With r²SCAN, we obtain for TiV₅W₄ (space group P4/mmm) a magnetic moment on the titanium atom of 0.23 μB. Calculations on K₃PaF₇ (space group Cm) with r²SCAN yield a magnetic moment on the protactinium atom of 0.78 μB. Calculations on Sr₂Ni₂In (space group Immm) with r²SCAN yield a magnetic moment on the nickel atom of 0.07 μB. With r²SCAN+rVV10, we obtain for C₁₂H₁₆Cl₂CuN₄O₈ (space group P1̄) a magnetic moment on the copper atom of 0.64 μB. With r²SCAN, we obtain for ZrCrMn (space group Imma) a magnetic moment on the zirconium atom of 0.07 μB, a magnetic moment on the chromium atom of 2.77 μB and a magnetic moment on the manganese atom of -3.11 μB. With r²SCAN+U+rVV10, we obtain for CsCoFe₂Cl₈ (space group P1̄) a magnetic moment on the cobalt atom of -2.63 μB and a magnetic moment on the iron atom of 3.70 μB. With r²SCAN+U, we obtain for AgNiCrF₆ (space group P3̄1c) a magnetic moment on the nickel atom of -1.75 μB and a magnetic moment on the chromium atom of 2.42 μB. With r²SCAN+U, we obtain for CsLi₂UCl₆ (space group C2/c) a magnetic moment on the uranium atom of 2.69 μB. Calculations on Sr₂CuPtO₆ (space group P2₁/c) with r²SCAN yield a magnetic moment on the copper atom of 0.84 μB and a magnetic moment on the platinum atom of 0.46 μB. With r²SCAN+U, we obtain for Mn₂FeF₈ (space group I4̄2m) a magnetic moment on the manganese atom of 3.77 μB and a magnetic moment on the iron atom of -3.97 μB. Calculations on MnFe₆Ge (space group P6̄m2) with r²SCAN yield a magnetic moment on the manganese atom of -3.90 μB and a magnetic moment on the germanium atom of -0.16 μB. With r²SCAN, we obtain for Hf₃Zr₃CrBi₂ (space group P6̄2m) a magnetic moment on the chromium atom of 2.54 μB. With r²SCAN+rVV10, we obtain for Rb₄NpSe₅ (space group I4) a magnetic moment on the neptunium atom of 2.50 μB. With r²SCAN, we obtain for Cd₆RhO₈ (space group Fm3̄m) a magnetic moment on the rhodium atom of 0.53 μB. Calculations on HfTaRu₂ (space group Fm3̄m) with r²SCAN yield a magnetic moment on the ruthenium atom of 0.20 μB. With r²SCAN, we obtain for thiospinel Ni₂CoS₄ (space group Fd3̄m) a magnetic moment on the nickel atom of -0.69 μB and a magnetic moment on the cobalt atom of 1.89 μB.